An ordered monolayer of the alkyne C20H38 (R-C≡CH → RCC* + ½ H2, R = octadecyl) on bare Al(111) (4.84 molecules per nm², 1 per cell) was studied in r²SCAN+rVV10 on rev-vdW-DF2 geometries (remark: not checked against measurements; a thicker slab binds a little more weakly), where its average reaction energy per adsorbate (uncoated surface and gas as reference, negative = favourable) equals -1.91 eV.

Within r²SCAN+rVV10, a 6-layer stack of BN in Ab Bc Ca Ab Bc Ab stacking (anion positions in capital letters, lowest atomic plane first) (remark: not checked against measurements) is found to have a valence band maximum at the K point with respect to the top-surface vacuum level of -5.720 eV, a share of the VBM partial charge density in layer 1 from the bottom of 100 %, a share of the VBM partial charge density in layer 2 from the bottom of 0.00 %, a share of the VBM partial charge density in layer 3 from the bottom of 0.00 %, a share of the VBM partial charge density in layer 4 from the bottom of 0.00 % and a share of the VBM partial charge density in layer 5 from the bottom of 0.00 %.

Within optB88-vdW//rev-vdW-DF2, Ni(tmeda)Cl adsorbed on Al-terminated Ni2Al3(10-11) (tmeda: tetramethylethylenediamine) (remark: the same calculation in rev-vdW-DF2 missed its lab check) is found to have a reaction energy of formation from solid nickel and the gases CH4, NH3, HCl and H2 of 1.40 eV.

N on O's site in ZrSiO4 (space group I41/amd) (charge +2, spin 1/2, about C1 symmetry, nucleus: Zr with 8 O at 2.04 to 2.53 Å, 3.43 Å from the atom with the most spin) was studied in DD-PBE0 on HSE06 geometries (remark: a lower, rearranged state exists), where its ⁹¹Zr nuclear quadrupole coupling constant (NQCC) equals -44.8 MHz and its Voronoi spin population of the atom equals 0.005 electrons.

An O atom (neighbours In at 2.12 Å (which has 6 O), In at 2.13 Å (6 O), In at 2.21 Å (6 O), In at 2.26 Å (6 O)) in amorphous In-Ga-Zn oxide (In:Ga:Zn = 2:1:3) (defect-free, quenched sample 7, 1 eV broadening, energy scale calibrated to ZnO's measured peak) was studied in LAK with a full core hole on r²SCAN geometries (remark: not checked against measurements; a learned potential made the glass), where its absolute height of the 1st of 3 peaks in the oxygen K-edge absorption spectrum equals 1.17 Mb, its O K-edge XAS peak cross-section (peak 2 of 3) equals 0.79 Mb and its oxygen K-edge X-ray absorption cross section at peak 3 of 3 equals 0.68 Mb.

The band of the bend of OH bonded to two Al (the highest in wavenumber of 4 such; one mode per cell) at the reacting site before the step Ru(chd)(CO)3 → Ru(chd)(CO)2* + CO (chd = 1,3-cyclohexadiene) on hydroxylated α-Al2O3(0001), with 15.3 bridging OH per nm² (1.4 nm² cell) was studied in DFT-PBEsol (remark: not checked against measurements; rough, from few k-points), where its IR intensity per cell summed over both in-plane directions equals 84 km/mol.

the [Mg(C2H7O7P2)(H2O)4]⁺ cation in water (octahedral, singlet, ligand bound by 2 phosphoryl O, protonated at alcohol O and phosphoryl O ×3; ligand, in any protonation state: 1-hydroxyethane-1,1-diphosphonate) was studied in B3LYP-D4/C-PCM with no outer waters, where its highest harmonic frequency equals 3842 1/cm.

Ba on Hf's site next to Sn on Hf's site in monoclinic HfO2 (space group P21/c) (charge -1, spin 1/2, about C1 symmetry, nucleus: Sn with 6 O at 1.99 to 2.15 Å, part of the defect, 2.91 Å from the atom with the most spin) was studied in r²SCAN on HSE06 geometries, where its Voronoi spin population of the atom equals -0.004 electrons.

Within r²SCAN ΔSCF on r²SCAN+rVV10 geometries, an N atom (bonded to 3 C, and to Ta of the surface) of intact adsorbed NMe3 on adsorbate-free cubic-phase TaN(100) with structural distortion (coverage 0.65 × 10¹⁴ cm⁻²) (remark: not checked against measurements; the thin slab distorts; the surface is metastable, as it has a lower form; the slab is probably too thin, so it may be 0.4 eV off) is found to have an initial-state part of the N 1s shift (relative to N bonded to 3 C in gaseous NMe3, after adding the adsorbate-free surface's work function) of 2.42 eV.

Within LAK on r²SCAN geometries, an In atom (bonded to 6 O at 2.12 to 2.26 Å) in a-InZnO (In:Zn = 1:2) (sample 7, generated by quenching, no defect introduced) (remark: such values missed their lab check, which had only other elements; a learned potential made the glass) is found to have a ¹¹⁵In quadrupolar coupling constant C_Q of -174 MHz.

Within DFT-r2SCAN, the hafnium–nitrogen complex (Hf_Si–N_O) in low quartz (SiO2) (lowest-energy structure taken separately for each charge) (remark: the pair may not be bound; not checked against measurements) is found to have a relaxation volume in charge state 0 of 24.4 Å^3.

CH3CH2OH* → CH3CHOH* + H* on Ir(111) at an hfac precoverage of 1.9 nm⁻² (1.61 nm² cell, hfac: hexafluoroacetylacetonate) was studied in r²SCAN+rVV10//rev-vdW-DF2 (remark: the same calculation in rev-vdW-DF2 missed its lab check on clean surfaces' barriers; the barrier may be too high, as the path starts above the reactants' lowest state; any barrier to entering the layer is left out), where its E_TS relative to the gas-phase reactant equals -0.36 eV.

Within DD-PBE0 on HSE06 geometries, indium at the tin position in rutile SnO2 (space group P4_2/mnm) (charge 0, spin 1/2, about Cs symmetry, nucleus: Sn with 6 O at 2.01 to 2.17 Å, 2.17 Å from the atom with the most spin) is found to have a Voronoi spin population of the atom of -0.006 electrons.

Mg on Ga's site next to Zn on Ga's site in zinc-blende GaP (space group F-43m) (charge -1, spin 1/2, about Cs symmetry, nucleus: P with 3 Ga at 2.33 to 2.35 Å and 1 Mg at 2.48 Å, 4.05 Å from the atom with the most spin) was studied in PBEsol on HSE06 geometries (remark: probably depends on the cell's size; the isotropic part lacks core polarization; in a test radical the isotropic part was over 25% off the all-electron value), where its A_iso(³¹P) equals 18.9 MHz and its axial hyperfine parameter b of phosphorus-31 (with A∥ = a + 2b) equals 17.4 MHz.

Within rev-vdW-DF2, the reaction Co(CH3C(O)CHC(CH2)O)(acac)* → Co(acac)* + CH3C(O)CHC(CH2)O* on Si-terminated CoSi2(111) (acac: acetylacetonate) (remark: this method missed its lab check; the saddle has no imaginary mode on a rigid slab; the barrier may be too low, as DFT didn't follow the whole path) is found to have an activation barrier relative to the adsorbed reactant of 0.05 eV.

The band of the antisymmetric N-H stretch of weakly hydrogen-bonded NH2 bonded to Hf and Si (the lower in wavenumber of 2 such; one mode per cell) at the reacting site after the step N-H* + N-HfCl3* → (N)2HfCl2* + HCl (earlier: HfCl4 binds at N-H and loses Cl as HCl) on β-Si3N4(0001) covered with NH2 (6.0 nm⁻²) and NH (6.0 nm⁻²) (1.5 nm² supercell) was studied in DFT-PBEsol (remark: not checked against measurements; another conformer than in r2SCAN+rVV10; the product may have lower forms), where its IR intensity per cell from the dynamic dipole normal to the surface equals 11 km/mol.

A C atom (in C8H19N2Ta; bonded to 3 H and C; one of 5 alike) of the adsorbed product of the step O-H* + O-Ta(NtBu)(NEt2)2* → (O)2Ta(NtBu)(NEt2)* + HNEt2 (earlier: Ta(NtBu)(NEt2)3 binds at O-H and loses NEt2 as HNEt2) on amorphous InGaZnO4 with 6.9 OH per nm² (coverage 0.86 per nm²) was studied in HSE06 ΔSCF on r²SCAN+rVV10 geometries (remark: its lab check passed, but had no case like this; one small patch, and a learned potential made the glass; the surface is metastable, as it has a lower form; the product may have lower forms), where its C 1s core-level binding energy (CLBE, from the surface's pre-adsorption vacuum level, aligned to one measured peak) equals 288.93 eV.

the reaction Ni(EtCp)2* → Ni(cyclo[C(CHCH3)CHCHCHCH])(EtCp)* + H* on Al/Ni-terminated NiAl(110) precovered with 7.3 CH3 per nm² (1.64 nm² surface supercell) was studied in harmonic transition-state theory on r²SCAN+rVV10//rev-vdW-DF2 (remark: the same calculation in rev-vdW-DF2 missed its lab check on clean surfaces' barriers; may be too fast, as any rise to the separated fragments isn't counted), where its base-10 logarithm of the forward reaction rate constant in s⁻¹ at 200 °C equals -0.7, its base-10 logarithm of the forward reaction rate constant in s⁻¹ at 300 °C equals 1.7, its base-10 logarithm of the forward reaction rate constant in s⁻¹ at 400 °C equals 3.3 and its log10 of the reactive uptake coefficient at 300 °C, excluding site blocking by the layer equals -10.2.

The reaction Ge2H6(g) → GeH3* + GeH3* (dissociative adsorption; the two halves go to facing atoms of two dimer rows) at whichever two nearby dimer atoms give the lowest path (bare Si and bare Si) on clean Si(001)-(2×1) under +1.5% biaxial strain (surface cell area 2.44 nm²) was studied in transition-state theory on HSE06-D3(BJ)//r²SCAN+rVV10 (remark: r2SCAN+rVV10 missed its lab check on barriers; a barrierless path may exist; a spin crossing wasn't calculated; the path was followed in a higher electronic state), where its common logarithm of the rate constant in s⁻¹ for the adsorbed reactant to cross the barrier at 400 °C equals 8.0 and its common logarithm of the rate constant in s⁻¹ for the adsorbed reactant to cross the barrier at 600 °C equals 9.2.

Boron at the antimony position in GaAlSb2 (space group P-4m2) (alloy with an ordered atomic arrangement) was studied in DD-RSH-CAM, where its minimum B–Ga interatomic distance in charge state -2 equals 2.12 Å and its B dopant offset from the lattice site at q = -2 equals 0.03 Å.

Within r²SCAN-D4//ωB97X-D3(BJ), the gas-phase dissociation Mo(CO)5(thf) → Mo(CO)4(thf) + CO (thf: tetrahydrofuran) (remark: not checked against measurements) is found to have a bond dissociation energy at 0 K of 1.58 eV.

Within HSE06 on r²SCAN geometries, a Ga atom (bonded to 5 O; 3.63 Å from the defect) at interstitial H (charge +1; as a hydroxyl; nearest metals Ga at 2.3 Å, Ga at 2.4 Å, Ga at 2.7 Å, Ga at 2.7 Å and Ga at 3.0 Å) in Ga2O3 (amorphous) (remark: such values missed their lab check; a learned potential made the glass) is found to have a gallium-71 quadrupolar coupling C_Q of -12.7 MHz.

a perovskite (CaTiO3)_8 cell with In occupying 1 and Nb occupying 1 of the Ti positions (minimum-energy configuration among those sampled, fully optimized, P1 symmetry, a ≤ b ≤ c in pseudocubic notation) was studied in DFT (LDA) (remark: the same calculation in r2SCAN+rVV10 missed its lab check; the cell is polar, so this may be a frozen ferroelectric's response), where its wavenumber of the soft transverse optical phonon polarised along a equals 58 1/cm, its soft-mode frequency ω_s in the b direction equals 58 1/cm, its ω_soft (E ∥ c) equals 92 1/cm, its ratio of the soft-mode dielectric strength to the ionic permittivity along a equals 0.14, its Δε_soft/ε_ion along b equals 0.28 and its Δε_soft/ε_ion along c equals 0.10.

monolayer α-In2Se3-type Al2SSe2 whose planes run S, Al, Se, Al, Se from the bottom (polar start, lower cation fourfold and upper cation sixfold coordinated, relaxed) was studied in r²SCAN+rVV10 (remark: not checked against measurements; another form is lower than the polar one), where its VBM energy at 0.20 of the Γ→M path referenced to the vacuum level above equals -6.687 eV and its conduction band minimum at M relative to the top vacuum level equals -5.109 eV.

Within PBE0-D3(BJ) on r²SCAN+rVV10 geometries, the reaction Al-O + NH3 → Al-NH2 + H-O of one molecule with one Al-O bond in amorphous LaAlO3 (at one 1.78 Å bond picked for a low transition state, with the attacked Al bonded to 4 O, and the leaving O to 2 Al and 2 La at angles of 99°, 109° and 136° to the bond) (remark: not checked against measurements; a learned potential made the glass; other bonds change too; the search is unsure in glasses with a metal; includes a lasting rearrangement of the glass) is found to have an energy of the pre-reaction complex relative to the gas-phase molecule and the bare glass of 0.04 eV.

polar o-HfO2 with 12.5% of the cations replaced by Ti ((001) film, +2% biaxial strain, Hf28Ti4O64 SQS cell, homogeneous polarization switching via Pbcm with O crossing the cation planes) was studied in DFT-PBEsol (remark: not checked against measurements), where its transition-state energy for polarization switching, relative to the initial polar state equals 156.5 meV per formula unit, its energy difference between the reversed and initial states at fixed dopant positions equals 0.5 meV per formula unit and its spontaneous polarisation along c, taken as half the switched charge equals 78.4 μC/cm².

The lanthanum–tantalum complex (La_Hf–Ta_Hf) in HfZrO4 (space group Pc) (polar orthorhombic phase, Hf and Zr in alternate (001) planes, charge +1, spin 1/2, about C1 symmetry, nucleus: Zr with 7 O at 2.01 to 2.33 Å, 2.1 Å from the atom with the most spin) was studied in DFT-HSE06 (remark: a lower, rearranged state exists; the isotropic part lacks core polarization), where its anisotropic component (A∥ − A_iso)/2 of the ⁹¹Zr hyperfine tensor equals 0.91 MHz.

The copper–vacancy complex (Cu_Zn–V_O) in zincite (ZnO) (charge 0, spin 1/2, about Cs symmetry, nucleus: O with 1 Cu at 1.95 Å and 3 Zn at 1.97 to 2.00 Å, 1.95 Å from the atom with the most spin, mean of 2 alike) was studied in DFT-HSE06 (remark: this charge is never the stable one), where its ¹⁷O A-tensor eigenvalue of smallest magnitude equals -4.48 MHz, its intermediate-magnitude principal value of the ¹⁷O hyperfine tensor equals -5.11 MHz, its oxygen-17 hyperfine interaction tensor eigenvalue farthest from zero equals -32.7 MHz and its core spin-polarisation contribution to A_iso(¹⁷O) equals 7.19 MHz.

wurtzite AlN with 8.33% Mg and 8.33% Ti on the cation sublattice ((0001) thin film, in-plane biaxial strain -2%, one Al40Mg4Ti4N48 quasirandom supercell, homogeneous ferroelectric switching along the path through the planar h-BN-like configuration) was studied in HSE06 on r²SCAN+rVV10 geometries, where its calculated VBM–CBM gap (at the transition state) equals 2.29 eV.

A surface Pt atom (bonded to H and 9 Pt, and to Si of the adsorbate; 0.2 Å above the adsorbate-free surface's top heavy atom; one of 6 alike) beside reacted trisilylamine (split into H3NSi3 (on Pt) and 6 × H (on Pt)) on bare Pt(111) (coverage 0.94 per nm²) was studied in PBEsol ΔSCF on r²SCAN+rVV10 geometries (remark: its lab check passed, but had no case like this; other products may be lower), where its Pt 4f7/2 BE (vs. E_F, one-point calibration to experiment) equals 71.65 eV and its Pt 4f7/2 chemical shift referenced to the substrate's own Pt 4f7/2 line equals 0.59 eV.

Within DFT-r2SCAN, an N vacancy near the interface of SiO2 on the polar faces of Al0.25Ga0.75N (5.8 Å into Al0.25Ga0.75N from interface 2, N-face Al0.25Ga0.75N (000-1) / SiO2, mixed 2 Al, 2 Ga coordination) (remark: one site in one model; a metastable level in HSE06; includes a wider rearrangement of the stack; the same calculation in HSE06 missed its lab check) is found to have an energy of the +2/+1 transition level relative to the valence-band edge of Al0.25Ga0.75N of 0.22 eV.

An O atom (bonded to 1 In and 2 Ga; 2.71 Å from the defect) at an O vacancy (charge 0; the missing O was bonded to 2 In, 1 Ga and 1 Zn; nearest metals In at 1.8 Å, Zn at 1.9 Å, In at 2.3 Å, Zn at 3.2 Å and Ga at 3.2 Å) in a-InGaZnO (In:Ga:Zn = 1:3:2) was studied in DFT-r2SCAN (remark: not checked against measurements; a learned potential made the glass; includes a lasting rearrangement of the glass; with the core hole its sign may differ), where its initial-state ΔBE(O 1s) vs. the O mean in the defect-free film equals 0.60 eV and its O 1s BE shift (initial state only, same atom, defective minus pristine) equals 0.39 eV.